* Sr$_{2}$Br$_{2}$ClI in P3m1, No. 156: DFT (LDA) (remark: doubtful: the cell and its end members may not have kept one structure) energy of mixing from Sr2Br3I and Sr2Cl3I in the P-6m2 structure 8.208 meV/atom
* Sr$_{2}$BrCl$_{2}$I in P$\bar{6}$m2, No. 187: WC (remark: doubtful: it includes the strain energy of another functional's geometry) energy of mixing from Sr2Br3I and Sr2Cl3I in the P-6m2 structure 1.428 meV/atom